Cd$_2$SnSiAs$_4$ (No. 82) by phonons at Γ and the response to a field (r2SCAN+rVV10) -> static dielectric constant used in AMSET 15.2, effective polar-optical-phonon (POP) energy 25 meV
Cu$_2$MgSiTeSe$_3$ (No. 8) by strained cells' levels (r2SCAN, without spin-orbit coupling) -> valence-band deformation potential 1.3 eV
MgNiF$_6$ (No. 225) by DFT-r2SCAN -> modulus of rigidity (G) 41 GPa, elastic modulus 105 GPa
Nb$_5$Sb$_4$ (No. 87) by DFT-r2SCAN -> logarithmic average phonon frequency ω$_{log}$ in r2SCAN 15.9 meV, clean-limit London penetration depth (r2SCAN) 83 nm, clean-limit coherence length (r2SCAN) 2679 nm, r2SCAN product λ⟨ω²⟩ of EPC constant and mean square phonon frequency 135 meV²
MgFe2Mo2O8Cl2 (C2/m), (111) surface by DFT-r2SCAN -> valence band maximum below the vacuum level 4.7 eV
Ba3In2P4 (C2/c), temperature: 600, carriers: electrons, doping: 19 by phonons at Γ and the response to a field (r2SCAN+rVV10) -> static dielectric constant used in AMSET 18.2, effective polar-optical-phonon (POP) energy 26 meV
LiTlZnSe2 (P3m1) by DFT-r2SCAN -> total magnetic moment per atom 0.0 μ_B/atom
Ru$_2$Ge$_3$ (No. 116) by DFT-r2SCAN -> crystallographic density D$_x$ 9.14 g/cm^3, decomposition energy (negative if stable) 6 meV per atom, energy of cohesion 5.17 eV per atom; vs experimental value: Ru2Ge3 (orthorhombic, Pbcn): density 9.23 g/cm³